When H in an interstitial position in rhombohedral Sc6IrO12 (R-3, No. 148) is calculated with r2SCAN, the binding energy for single-H insertion is 0.61 eV, the partial atomic volume of a single added H atom is 4.0 Å³ and the ΔM_tot of the cell on adding one H atom is 1 μB. When H in an interstitial position in orthorhombic FeCo2B (Pnma, No. 62) is calculated with r2SCAN, the binding energy for single-H insertion is -0.50 eV, the partial atomic volume of a single added H atom is 2.1 Å³, the ΔM_tot of the cell on adding one H atom is -0.20 μB and the net magnetic moment reduction caused by one added H atom is 0.20 μB. We ran r2SCAN on H in an interstitial position in hexagonal CaNbB4 (P6/mmm, No. 191) (remark: in a cell of 18 atoms) and found that its binding energy for single-H insertion is -0.39 eV and its partial atomic volume of a single added H atom is 2.0 Å³. When H in an interstitial position in tetragonal Nb2RuB2 (P4/mnc, No. 128) is calculated with revTPSS, the binding energy for single-H insertion is -0.11 eV, the partial atomic volume of a single added H atom is 1.9 Å³ and the ΔM_tot of the cell on adding one H atom is 0.00 μB. We ran r²SCAN+rVV10 on H in an interstitial position in rock-salt ScBi (Fm-3m, No. 225) and found that its binding energy for single-H insertion is -0.89 eV and its partial atomic volume of a single added H atom is 2.4 Å³. We ran r2SCAN on H in an interstitial position in trigonal Ta6CN2 (P-31m, No. 162) and found that its binding energy for single-H insertion is -0.04 eV, its partial atomic volume of a single added H atom is 0.7 Å³ and its ΔM_tot of the cell on adding one H atom is 0.00 μB. When H in an interstitial position in monoclinic CsC2N5 (C2/c, No. 15) is calculated with r2SCAN, the binding energy for single-H insertion is -1.23 eV, the partial atomic volume of a single added H atom is 2.3 Å³ and the ΔM_tot of the cell on adding one H atom is 1 μB. When H in an interstitial position in hexagonal PrNiZn (P-62m, No. 189) is calculated with r2SCAN (remark: 4f moments left out), the binding energy for single-H insertion is 0.35 eV, the partial atomic volume of a single added H atom is 4.5 Å³ and the ΔM_tot of the cell on adding one H atom is 0.00 μB.